Calculated properties

WC run on TiCr5Si2 [P-4m2, No. 115] finished: average DOS within approximately ±0.4 eV of the Fermi level = 0.626 states/eV per atom
r²SCAN+rVV10 run on CrRu3 [P-6m2, No. 187], substitutional W on the Cr site, 1-in-9 replacement finished: average DOS within approximately ±0.4 eV of the Fermi level = 0.983 states/eV per atom
HSE run on La5GaSe4 [I4/m] finished: average DOS within approximately ±0.4 eV of the Fermi level = 0.343 states/eV per atom
HSE run on La3Rh2C2N3 [I4/mmm, No. 139], substitutional Si on the C site, 1-in-10 replacement finished: average DOS within approximately ±0.4 eV of the Fermi level = 0.192 states/eV per atom
BLYP run on SrMg2Sn4 [P-1, No. 2] finished: average DOS within approximately ±0.4 eV of the Fermi level = 0.386 states/eV per atom
OFR2 run on Mg4NiCu2 [R-3m, No. 166], neutral Cu self-interstitial, supercell size: 28 atoms finished: average DOS within approximately ±0.4 eV of the Fermi level = 0.381 states/eV per atom
HSE12s run on Nb5Se4 [I4/m, No. 87] finished: average DOS within approximately ±0.4 eV of the Fermi level = 0.408 states/eV per atom
r²SCAN+rVV10 run on Mg4IrZn [I4/m, No. 87], substitutional Ag on the Ir site, 1-in-10 replacement finished: average DOS within approximately ±0.4 eV of the Fermi level = 0.392 states/eV per atom